Calculated properties

Boltzmann equation in the hybrid HSE06 run on Ag3CuMg4Sb4 [P-43m] finished: HSE06 average phonon linewidth-to-frequency ratio at 300 K = 3.2 %
DFT-PBEsol run on SnAlTa6 (111) [Pm-3] finished: electron work function = 3.96 eV
DFT-r2SCAN run on Co2VTaNaSb3 [P3m1] finished: heat of formation = -0.28 eV atom⁻¹
HSE06 with spin-orbit coupling where it matters, averaged at 300 K, over all directions run on Si4BC4P [R3m] finished: HSE06 mean hole effective mass mh* = 0.70 m0
r2SCAN+U run on NiMg11O12 [P4/mmm] finished: E_compound − E_competing phases = 0 meV/atom
r2SCAN+rVV10 run on ReTeS [F-43m], temperature: 300 finished: lattice thermal conductivity κL in the c direction at 300 K from the phonon BTE with the r2SCAN functional = 13.09 W/(m K)
DFT-r2SCAN run on Sc4BaO6 [Cmcm] finished: minimum plasma frequency over polarization directions = 1.56 eV, ωp,mid/ωp,max (principal values) = 0.72, total solar absorptance of a smooth, flat surface = 59 %, luminous transmittance in daylight (10 nm film) = 85 %, plasmonic FOM (−Re ε/Im ε) at 633 nm = 0.12, reflectance at 633 nm = 26 %
DFT-r2SCAN run on GaInAuAgTe3Se (10-1) [P1] finished: surface energy γ = 0.23 J/m2
DFT-r2SCAN run on Mg2Si2C2O3 [P-3m1] finished: K0 = 192 GPa
r2SCANh run on Ti3ZrZn4N8 [Cm] finished: volume = 11.0 Å^3/atom
r2SCAN+rVV10 run on ordered W0.5Mo0.5S4 [Amm2] (remark: without LO-TO splitting) finished: maximum zone-center phonon frequency (no LO-TO splitting) = 477 cm-1
r2SCAN, of the electrons alone, at long wavelengths run on GaMgBaLiS4 [I-4] finished: Δn = 0.035, index of refraction = 2.132
DFT-HSE06 run on CdCu2SiTe2S2 [C2] finished: lattice contribution to the thermal conductivity at 300 K, maximum over all directions (Boltzmann transport, HSE06) = 3.65 W/(m K)
DFT-HSE06 run on BiLiTe2 [R-3m] finished: computed lowest direct bandgap = 1.61 eV
DFT-HSE06 run on Pb4SrSe5 [I4/mmm] finished: computed lowest direct bandgap = 1.20 eV
DFT-PBEsol run on AlWGe [P3212] finished: increase in Raman shift of the highest-energy Raman-allowed mode under a linear compression of 1% = 16.2 cm-1
DFT-r2SCAN run on IrRe9 [Amm2] finished: heat of formation = -0.08 eV atom⁻¹
DFT-r2SCAN run on GaSc2Si [Amm2] finished: modulus of elasticity in shear = 67 GPa, Young modulus = 163 GPa
Boltzmann equation in the hybrid HSE06 run on MgNiO2 [R-3m], temperature: 300 (remark: without scattering by spins) finished: Tr(κph)/3 at 300 K at the HSE06 level = 24.5 W/(m K), lattice contribution to the thermal conductivity at 300 K, minimized over direction (Boltzmann equation, HSE06 hybrid functional) = 21.52 W/(m K), κL anisotropy (max/min) at 300 K from the HSE06 phonon BTE = 1.21
DFT-r2SCAN run on Co2CaB2 [I4/mmm] finished: heat of formation = -0.35 eV atom⁻¹
r2SCAN+rVV10 run on SiSF8 [R3] finished: volume = 14.3 Å^3/atom
DFT-r2SCAN run on CoErB4 [Cmmm] finished: heat of formation = -0.64 eV atom⁻¹
DFT-r2SCAN run on MoTaCN [P3m1] finished: K0 = 357 GPa
r2SCAN+rVV10 run on InNd4K3Te8 [R-3m] finished: K0 = 31 GPa
r2SCAN+rVV10 run on Ta2ZrS6 [C2/m] finished: D(EF) = 0.463 per eV per atom
Boltzmann equation in PET-MAD, on a structure that the potential relaxed and DFT didn't run on Al5BO9 [Cmc21], temperature: 300 finished: average phonon thermal conductivity at 300 K from Boltzmann transport with an ML potential = 8.89 W/(m K), BTE-calculated κ_latt in the direction of easiest heat flow at 300 K (ML interatomic potential) = 10.49 W/(m K), Boltzmann-transport lattice thermal conductivity κl along the poorest-conducting direction at 300 K from a machine-learned force field = 7.28 W/(m K), anisotropy factor κ_lat(max)/κ_lat(min) at T = 300 K from the BTE with MLIP force constants = 1.44, average isotopically pure lattice thermal conductivity at 300 K (BTE, machine-learning potential) = 8.91 W/(m K), MLIP-predicted mean relative line width of the phonon modes at 300 K from the Peierls-Boltzmann equation = 1.16 %; vs experiment: thermal conductivity = 4.96 W/(m K) (ceramic, 298 K, 99% dense)
Boltzmann equation in PET-MAD, on a structure that the potential relaxed and DFT didn't run on NbScMg2O6 [R3], temperature: 300 finished: average phonon thermal conductivity at 300 K from Boltzmann transport with an ML potential = 7.00 W/(m K), BTE-calculated κ_latt in the direction of easiest heat flow at 300 K (ML interatomic potential) = 7.16 W/(m K), Boltzmann-transport lattice thermal conductivity κl along the poorest-conducting direction at 300 K from a machine-learned force field = 6.68 W/(m K), average isotopically pure lattice thermal conductivity at 300 K (BTE, machine-learning potential) = 7.02 W/(m K), MLIP-predicted mean relative line width of the phonon modes at 300 K from the Peierls-Boltzmann equation = 2.10 %, coherence fraction κC/κL at 300 K (MLIP, BTE) = 7.00 %
DFT-r2SCAN run on Si2B7P7 (10-17) [R3m] (remark: may be polar) finished: surface energy γ = 1.85 J/m2
r2SCAN+rVV10 run on CuAsS2 [Pnma] finished: ρ_calc = 4.45 g cm⁻³, E_compound − E_competing phases = 47 meV/atom, cohesive energy Ec = 3.57 eV atom⁻¹
DFT-HSE06 run on AlTlGeO4 [Pna21] finished: volume = 16.2 Å^3/atom
DFT-r2SCAN run on SnBaGeSbAs [Pm] (remark: without scattering by electrons) finished: r2SCAN phonon thermal conductivity in the a direction at 300 K from Boltzmann transport theory = 0.66 W/(m K), phonon thermal conductivity along b at 300 K from r²SCAN Boltzmann transport calculations = 0.67 W/(m K), lattice thermal conductivity κL in the c direction at 300 K from the phonon BTE with the r2SCAN functional = 0.61 W/(m K), average lattice thermal conductivity κL at 300 K without isotope scattering (Boltzmann transport equation, r2SCAN) = 0.65 W/(m K), r2SCAN Boltzmann-transport lattice thermal conductivity κl along the best-conducting direction at 300 K = 0.67 W/(m K)
r2SCAN+U run on V2TiMgO8 [P-1] finished: ρ_calc = 3.58 g cm⁻³, E_compound − E_competing phases = 45 meV/atom